Simulation summary

| crystal | system | theory | remark | thermodynamic transition level ε(+4/+3) relative to the valence band maximum of amorphous Si₃N₄ [eV] | EC − Et (+4/+3, a-Si₃N₄) [eV] | thermodynamic transition level ε(+4/+3) relative to the valence band maximum of amorphous SiO₂ [eV] | EC − Et (+4/+3, a-SiO₂) [eV] |
|---|---|---|---|---|---|---|---|
| interstitial-type Si defect near the boundary of a SiO₂ layer on Si₃N₄ | depth 6.6 Å in amorphous Si₃N₄ measured from interface 2, 4 N bonds in the +4 charge state, 1 H + 2 N + 1 Si bonds in the -2 charge state | HSE06 | one site in one model; a metastable level; includes a wider rearrangement of the stack; its rebonding leaves an atom further out short of a bond; the defect moves or rebonds away from this site; not converged with the cell's size; this method missed its lab check | 1.18 | 3.26 | 3.53 | 3.95 |